r2SCAN+rVV10 run on cubic Cr₃Sn (space group No. 223) finished: formation energy per atom = 0.45 eV atom⁻¹
rev-vdW-DF2 run on trigonal HfZrS₃Te (space group No. 156) finished: cell volume per atom = 24.2 A^3/atom
PBEsol run on monoclinic KBrCl₆ (space group No. 12), sheared by +3% between the [100] and [010] axes (remark: doubtful: it relaxed to a cell whose proportions differ from the given one's by over 8%) finished: total energy per atom referenced to zero strain = 0.274 meV per atom, shearing stress = 0.101 GPa
r2SCAN run on rhombohedral In₃Ga₄P₄As₃ (space group No. 160), biaxial ε_∥ = -3%, (0001) plane finished: total energy per atom referenced to zero strain = 22.30 meV per atom, direction-averaged in-plane stress σ_ip (positive for tension) = -5.206 GPa
HSE06 run on Cd4Mg3S2Se5 (space group R3m) finished: formation energy per atom = -0.95 eV atom⁻¹
PBEsol run on monoclinic YScN₂ (space group No. 12), uniaxial strain ∥ [010]: -4.5% finished: total energy per atom referenced to zero strain = 28.94 meV per atom, uniaxial stress (tension positive) = -16.36 GPa
PBEsol run on tetragonal V₅IrSi₂ (space group No. 115) (remark: without LO-TO splitting) finished: highest phonon wavenumber at q = 0 (without LO–TO splitting) = 394 cm-1
PBEsol run on orthorhombic Ir₂PtNi (space group No. 25) finished: mean density of states in a window of roughly ±0.2 eV centred on E_F = 1.170 states/eV per atom, Fermi velocity averaged over the Fermi surface = 3.230 10⁵ m/s, polycrystalline shear modulus in the Voigt-Reuss-Hill approximation = 150.4 GPa, Young's modulus E in the Hill approximation = 389.8 GPa, relative energy vs. the I4̄m2 polymorph = -4.99 meV per atom, Voigt-Reuss-Hill Poisson ratio ν_VRH = 0.296
MACE-MPA-0 (machine-learned potential) run on orthorhombic ordered Sc₀.₂Al₀.₈N (space group No. 71), biaxial ε_∥ = -1.2%, (001) plane finished: total energy per atom referenced to zero strain = 4.249 meV per atom, direction-averaged in-plane stress σ_ip (positive for tension) = -6.342 GPa
PET-OMat-S (machine-learned potential) run on TaNbPd (space group P4/nmm) finished: polycrystalline shear modulus in the Voigt-Reuss-Hill approximation = 51.46 GPa, Young's modulus E in the Hill approximation = 140.9 GPa, elastic modulus C11 = 241.3 GPa, elastic modulus C12 = 173.6 GPa, elastic modulus C13 = 136.5 GPa, elastic modulus C33 = 245.3 GPa
LDA run on trigonal Mg₃Cd₂HgSe₆ (space group No. 156) finished: conduction-band effective mass = 0.09 m₀
vdW-DF-cx run on orthorhombic Pd₂Pt₆Zr (space group No. 44) finished: mean density of states in a window of roughly ±0.2 eV centred on E_F = 0.900 states/eV per atom
PBEsol run on B1 CaO finished: polycrystalline shear modulus in the Voigt-Reuss-Hill approximation = 80.29 GPa, Young's modulus E in the Hill approximation = 195.7 GPa, elastic modulus C11 = 229.3 GPa, elastic modulus C12 = 59.26 GPa, elastic modulus C44 = 77.27 GPa; vs measured: shear modulus 81 GPa, Young's modulus 181 GPa (polycrystal, 273 K), C11 224 GPa (cubic), C12 60 GPa, C44 80.6 GPa (cubic)
GFN1-xTB (tight binding) run on Ga4AlP3As2 (space group Imm2) finished: lowest zone-centre optic mode frequency (negative when imaginary) = 59.29 cm-1
LAK run on Pt4Ag2Se3S3 (space group P3m1) finished: calculated bandgap energy = 0.50 eV
HSE06 run on CsRbOsO4 (space group I-4) finished: calculated bandgap energy = 2.53 eV